Computed values

crystal, space group, method, formation enthalpy [eV per atom]
monoclinic HfVO4, C2/m, HSE06, -3.10